With B2GP-PLYP-D3(BJ)//ωB97X-D3(BJ), we obtain for the gas-phase ion-pair formation e⁻ + Rh(C5Me5)(C2H4) → Rh(C2H4)⁺ + C5Me5⁻ + e⁻ (remark: not checked against measurements) a thermodynamic threshold (T = 0 K) of 9.56 eV. With ωB97M-V//ωB97X-D3(BJ), we obtain for dissociative electron ionisation of an isolated SbF5 molecule giving neutral SbF4, F⁺ and 2 outgoing electrons (remark: not checked against measurements) a thermodynamic threshold (T = 0 K) of 21.57 eV. Calculations on the gas-phase ion-pair dissociation e⁻ + Si(GeH3)Cl3 → Si(GeH3)Cl2⁺ + Cl⁻ + e⁻ with B2GP-PLYP-D3(BJ)//ωB97X-D3(BJ) (remark: not checked against measurements) yield a thermodynamic threshold (T = 0 K) of 8.22 eV. With PBE0-D3(BJ)//ωB97X-D3(BJ), we obtain for the gas-phase dissociative ionization e⁻ + WSF2 → WF2 + S⁺ + 2 e⁻ (remark: not checked against measurements; a ground state's spin is unsure) a thermodynamic threshold (T = 0 K) of 15.82 eV. With r2SCAN-D4//ωB97X-D3(BJ), we obtain for the gas-phase dissociative ionization e⁻ + n-C4F9 → 1-C4F8⁺ + F + 2 e⁻ (parent molecule: nonafluorobutyl radical) (remark: not checked against measurements) a thermodynamic threshold (T = 0 K) of 12.65 eV. With PBE0-D3(BJ)//ωB97X-D3(BJ), we obtain for the gas-phase ion-pair formation e⁻ + Hf(OtBu)3 → Hf(OtBu)2⁺ + OtBu⁻ + e⁻ (remark: not checked against measurements) a thermodynamic threshold (T = 0 K) of 9.01 eV. With ωB97M-V//ωB97X-D3(BJ), we obtain for the reaction SnF(OH)2(g) + e⁻ → SnF(OH)⁺(g) + OH(g) + 2e⁻ (remark: not checked against measurements) a thermodynamic threshold (T = 0 K) of 11.87 eV. With ωB97M-V//ωB97X-D3(BJ), we obtain for the reaction Ru(OAc)3(g) + e⁻ → Ru(OAc)2(g) + OAc⁻(g) (remark: not checked against measurements) a thermodynamic threshold (T = 0 K) of 0.14 eV. With ωB97M-V//ωB97X-D3(BJ), we obtain for the gas-phase dissociative electron attachment e⁻ + SbOF2 → SbF2⁻ + O (remark: not checked against measurements) a thermodynamic threshold (T = 0 K) of 1.75 eV. Calculations on the gas-phase dissociative electron attachment e⁻ + NEtMe2 → NEtMe⁻ + CH3 (parent molecule: ethyldimethylamine) with ωB97M-V//ωB97X-D3(BJ) (remark: not checked against measurements) yield a thermodynamic threshold (T = 0 K) of 2.67 eV. Calculations on CH2Br⁻ formation by electron attachment to gas-phase CH2ClBr with loss of a neutral chlorine atom with CCSD(T)//ωB97X-D3(BJ) (remark: not checked against measurements) yield a thermodynamic threshold (T = 0 K) of 2.43 eV. With PBE0-D3(BJ)//ωB97X-D3(BJ), we obtain for the gas-phase dissociative electron attachment e⁻ + Mg(tBu)Cl → Mg(tBu) + Cl⁻ (remark: not checked against measurements) a thermodynamic threshold (T = 0 K) of 1.12 eV. With r2SCAN-D4//ωB97X-D3(BJ), we obtain for dissociative ionization of gas-phase CHClI by electron impact to give CHCl⁺ + I + 2e⁻ (remark: not checked against measurements) a thermodynamic threshold (T = 0 K) of 11.60 eV. With r2SCAN-D4//ωB97X-D3(BJ), we obtain for the gas-phase dissociative electron attachment e⁻ + Ti(MeCp)F3 → TiF3 + MeCp⁻ (remark: not checked against measurements) a thermodynamic threshold (T = 0 K) of 1.76 eV. With ωB97M-V//ωB97X-D3(BJ), we obtain for dissociative electron ionisation of an isolated CHFI2 molecule giving neutral CHFI, I⁺ and 2 outgoing electrons a thermodynamic threshold (T = 0 K) of 12.36 eV. With B2GP-PLYP-D3(BJ)//ωB97X-D3(BJ), we obtain for the gas-phase ion-pair formation e⁻ + SbBr3 → SbBr2⁺ + Br⁻ + e⁻ (remark: not checked against measurements) a thermodynamic threshold (T = 0 K) of 7.56 eV.